Computed values

Task: estimate the r²SCAN result for Li2O (space group Fm-3m) (+1.2% biaxial strain in the (111) plane).
Answer: energy difference ΔE with respect to the unstrained lattice -0.006 meV/atom and avg. in-plane stress (+ = tension) 1.538 GPa

Q: What does GGA-PBEsol give for Au (space group Fm-3m) (+2% biaxial strain in the (001) plane) (remark: doubtful)?
A: The energy difference ΔE with respect to the unstrained lattice is 0.758 meV/atom.

Q: What does r²SCAN give for β-cristobalite silicon dioxide (space group #122) (biaxially strained by -4.5% in the (110) plane, cell otherwise fixed)?
A: The energy difference ΔE with respect to the unstrained lattice is 18.95 meV/atom and the avg. in-plane stress (+ = tension) is -4.320 GPa.

Task: estimate the PET-MAD-S 1.6 (machine-learned potential) result for L12 ScPt3 (+3% [001] uniaxial strain).
Answer: energy difference ΔE with respect to the unstrained lattice 7.186 meV/atom and uniaxial stress (tension positive) 4.923 GPa

Q: What does r²SCAN give for ordered Si0.5Sn0.5 (space group #187) (-2.4% (0001) biaxial strain)?
A: The energy difference ΔE with respect to the unstrained lattice is 16.17 meV/atom and the avg. in-plane stress (+ = tension) is -4.138 GPa.

Task: estimate the PET-OMat-S (machine-learned potential) result for L12 YIn3 (biaxially strained by -4.5% in the (001) plane, cell otherwise fixed).
Answer: energy difference ΔE with respect to the unstrained lattice 40.07 meV/atom and avg. in-plane stress (+ = tension) -6.431 GPa

Q: What does PET-OMat-S (machine-learned potential) give for ordered AlAs0.5Sb0.5 (space group #115) (+2.4% [001] uniaxial strain)?
A: The energy difference ΔE with respect to the unstrained lattice is 2.832 meV/atom and the uniaxial stress (tension positive) is 1.478 GPa.

Task: estimate the CHGNet 0.3.0 (machine-learned potential) result for rutile stannic oxide (-2% (001) biaxial strain).
Answer: energy difference ΔE with respect to the unstrained lattice 7.347 meV/atom and avg. in-plane stress (+ = tension) -4.729 GPa